Calculated properties

gas-phase ion-pair formation e⁻ + GeCl2(NMe2) → GeCl(NMe2)⁺ + Cl⁻ + e⁻
functional: CCSD(T)//ωB97X-D3(BJ)
remark: not checked against measurements
thermochemical threshold Eth(0 K): 6.89 eV

Zr/o-Hf₀.₅Zr₀.₅O₂/Zr stack in short circuit ((001)-oriented Pca2_1 film, (0001)-oriented metal), 8 cation planes thick, ordered alloy, hcp Zr strained to fit the film, abrupt single-domain model, polarization counted from cubic fluorite, polarized from bottom to top, with one O moved from the film's outermost layer into the electrode at the top interface, one per 79 Å², neutral cell
functional: RPBE on r²SCAN+rVV10 geometries
remark: the same calculation in r2SCAN+rVV10 missed its lab check; the electrode is strained by up to 6.6%; an electrode reconstructed
net energy of relocating that O atom into the electrode: 0.01 eV

(101)-oriented alpha-cristobalite SiO₂ with 4.9 Q3 Si-OH surface sites per nm², gain peak (mostly the Se-H stretch of SeH bonded to Hf) in the infrared difference spectrum (after less before, reacting groups only, field normal to the surface, 20 cm-1 line width) of the step O-HfCl3* + H2Se → O-HfCl2(SeH)* + HCl (earlier: HfCl4 binds at O-H and loses Cl as HCl), supercell cross-section 1.6 nm²
functional: r²SCAN+rVV10
remark: not checked against measurements; the product may have lower forms
height-matched single-line IR intensity gained per simulation cell: 2.4 km/mol

reaction of H₃O⁺(aq) with the low-k SiOCH model cluster Si(CH₃)₃-OH that hydrolyzes the Si–O bond, 1 M etchant, +3 explicit H2O, direct reaction, no adduct formed
functional: PBE0-D3(BJ)/SMD//B3LYP-D4
remark: this method missed its lab check; a structure keeps a stray imaginary mode; probably too high, as the hydronium must stay beside the bond
Gibbs free energy of the product complex relative to the separated reactants at 25 °C: 20.9 kJ mol⁻¹

near-interface Ge dangling bond (Ge_3 back-bonds) with added SH, HfO₂ on Ge(001), interface 2 (lower Ge(001) face in contact with HfO₂), 0.6 Å into the Ge
functional: r2SCAN
remark: one site in one model; the passivant also bonds to other atoms; its depth differs with its charge; this method missed its lab check
S–H interatomic distance, q = 0: 1.353 angstrom
ωe of the S-H stretch, charge state 0: 2580 cm-1
anharmonic sulfur-hydrogen stretching wavenumber, charge 0: 2472 cm-1
harmonic S-D stretching-mode wavenumber in the 0 charge state: 1853 cm-1
anharmonic fundamental S–²H stretch wavenumber, charge state 0: 1797 cm-1

InN in P63mc, wurtzite structure, in shear on (10-10) along [-12-10], other stresses relaxed
functional: PBEsol
remark: the same calculation in r2SCAN missed its lab check
ideal shear strength τ_max (first peak of true stress vs. strain): 8.75 GPa

Cl segregant at the Σ11 (113)[11̄0] STGB in fcc Ag, Ag substitutional site, 2.5 Å off the boundary plane, 1 solute/0.70 nm²
functional: r2SCAN
remark: this method missed its lab check
impurity segregation energy with respect to the substitutional position in bulk Ag (negative = attractive): 0.01 eV

HfO₂ in Pca2₁, No. 29, nearest-neighbor Ti_Hf–Si_Hf pair, charge +1, spin 1/2, about C1 symmetry, nucleus: Ti with 6 O at 1.84 to 2.24 Å, part of the defect, 5.13 Å from the atom with the most spin
functional: r²SCAN on HSE06 geometries
remark: not checked against measurements; a lower, rearranged state exists; the electron may be partly the host's own
nuclear quadrupole coupling constant CQ of ⁴⁷Ti: 24.5 MHz

bare aluminum (111) substrate, band of the C-C stretch of CH3 bonded to C (mixed with the C-C stretch of C bonded to three C and Ru; the lower in wavenumber of 2 such; one mode per cell) at the reacting site after the step Ru(dmbd)(CO)3 → Ru(dmbd)(CO)2* + CO* (dmbd = 2,3-dimethylbutadiene), supercell cross-section 1.1 nm²
functional: r²SCAN+rVV10
remark: not checked against measurements; the product may have lower forms
infrared intensity I⊥ (per cell, field perpendicular to the surface plane): 0.7 km/mol

oxygen vacancy (V_O) close to the interface between amorphous ZrO₂ and amorphous Al₂O₃, 1.8 Å into the amorphous ZrO2 from interface 1, total charge 0, reaction: the O vacancy + H2 → 2 H on its cations
functional: HISS
remark: one path at one site in one model; not checked against measurements
final-state energy, EFS, with the bare neutral site and H₂ in the gas phase as the energy zero: -1.21 eV

2-atom Bi nanocluster on β-Si₃N₄(101̄0) whose surface holds 4.5 NH₂ and 4.5 NH per nm², minimum-energy configuration found, non-reacted with the surface
functional: HSE06+D3(BJ)//r²SCAN+rVV10
remark: the same calculation in r2SCAN+rVV10 missed its lab check; may include a change of the surface itself
average adatom–adatom binding energy per atom of the cluster, isolated-adatom reference (positive = attractive): 1.24 eV
detachment energy of one atom to an isolated adatom: 2.48 eV
E_bind per atom, free-atom reference (positive = stable): 1.75 eV

Ge, nearest-neighbor Liᵢ–Al_Ge pair, at the measured lattice, charge 0, C3v symmetry, local vibrational mode: the highest of 4, shared by the defect's Al and Li
functional: r2SCAN
Δω_harm (⁷Li → ⁶Li at the defect): 10.3 cm-1

Hf on Ga's site near the interface of amorphous HfO2 on amorphous InGaZnO4, 1.1 Å into the amorphous InGaZnO4 from interface 1, at a site bonded to 5 O
functional: HSE06
remark: one site in one model
net spin polarization N↑ − N↓ in charge state +1: 0.00 μ_B
d_min of the Hf atom (bond to O, q = +1): 1.952 angstrom
intrinsic atomic orbital (IAO) partial charge of Hf in charge state +1: 1.50 e

non-crystalline In-Zn oxide of metal composition In:Zn = 1:3, O atom (bonded to 4 Zn; 3.05 Å from the defect) at interstitial H (charge +1; as a hydroxyl; nearest metals Zn at 2.3 Å, Zn at 2.5 Å, In at 2.6 Å, In at 2.9 Å and Zn at 2.9 Å)
functional: r2SCAN
remark: such values missed their lab check; a learned potential made the glass; includes a lasting rearrangement of the glass
¹⁷O quadrupolar coupling constant C_Q: 1.64 MHz
asymmetry parameter η of the electric field gradient tensor: 0.65

amorphous multicomponent oxide with In, Ga and Zn cations in a mole ratio of 3:1:1, In atom (bonded to 5 O; 3.33 Å from the defect) at interstitial H (charge -1; as H on metal; nearest metals Zn at 1.6 Å, Ga at 1.8 Å, In at 3.1 Å, In at 3.3 Å and In at 3.3 Å)
functional: r2SCAN
remark: such values missed their lab check, which had only other elements; a learned potential made the glass; usually not the lowest form at this charge
¹¹⁵In NMR quadrupolar coupling parameter C_Q: 274 MHz
asymmetry parameter η of the electric field gradient tensor: 0.48

alpha-Al2O3 in R-3c, Ge on Al's site next to La on Al's site, in its lowest form at each charge
functional: DD-r²SCAN
remark: not checked against measurements
charge-state +2 relaxation volume, Fermi level pinned to the valence band edge: 20.3 Å^3
Ω_rel for q = +2 with EF at the conduction-band minimum: 36.4 Å^3

Ni(dmap)2 adsorbed on Al/Ni-terminated NiAl(110) precovered with 7.3 CH3 per nm², 1.64 nm² cell, dmap: 1-dimethylamino-2-propoxide
functional: RPBE//rev-vdW-DF2
remark: the same calculation in rev-vdW-DF2 missed its lab check on clean surfaces; it binds differently on the clean surface
change in adsorption energy relative to the clean surface (positive = weaker binding): 0.66 eV

gas-phase ion-pair formation e⁻ + Co(CO)(NO)(NMe3) → Co(NO)(NMe3)⁻ (as loosely held pieces) + CO⁺ + e⁻
functional: PBE0-D3(BJ)//ωB97X-D3(BJ)
remark: not checked against measurements
thermochemical threshold Eth(0 K): 15.64 eV

Ag_4 on clean InP(110), minimum-energy configuration found, non-reacted with the surface
functional: rev-vdW-DF2
remark: the same calculation in r2SCAN+rVV10 missed its lab check; an atom lies within the surface; includes a change of depth between the clusters
detachment energy of one atom to an isolated adatom: 0.77 eV
splitting energy into 2-atom + 2-atom adsorbed clusters: 0.05 eV

reaction Cu(P(CH3)3)(Cp)* → Cu(Cp)* + P(CH3)3* on Al/Cu-terminated η2-CuAl(001) (axes b < c < a)
functional: rev-vdW-DF2
Cu-P bond length in the transition state (breaking bond): 2.59 angstrom
magnitude of the imaginary vibrational wavenumber at the saddle point, slab kept rigid: 58 cm-1
net QTAIM charge on the adsorbate in the transition state: -0.85 e
ZPE difference between transition state and initial state: -0.01 eV

Cu in Fm-3m, randomly placed Zn atoms on Cu sites, 5.8 per 100 lattice sites
functional: LDA on PBEsol geometries
N(EF): 0.29 states/(eV atom)

surface reaction Ir(hfac)(CO)₂* -> Ir(hfac)(CO)* + CO* over the (111) facet of Ir precovered with 7.4 Si per nm², 1.61 nm² cell, hfac: hexafluoroacetylacetonate
functional: RPBE//rev-vdW-DF2
remark: the barrier may be too high, as the path starts above the reactants' lowest state; it binds differently on the clean surface
transition-state destabilization relative to the clean surface, both energies referenced to the gas (positive = less stable): 0.09 eV

CuAl2 in I4/mcm, interstitial O next to a vacancy of Cu
functional: r2SCAN
remark: not checked against measurements
ΔEf relative to the most stable O site (Cu-rich limit set by E_f = 0 for a native defect): 1.22 eV
ΔEf relative to the most stable O site (Al-rich limit set by E_f = 0 for a native defect): 0.33 eV
formation energy relative to the most stable O site, at the midpoint of the chemical potential range: 0.77 eV

gaseous FeCpCl, name: chloro(cyclopentadienyl)iron
functional: B2GP-PLYP-D3(BJ)//ωB97X-D3(BJ)
remark: not checked against measurements; this method's vertical and adiabatic electronic energies are in an impossible order, so at least one is poor
vertical IE: 8.44 eV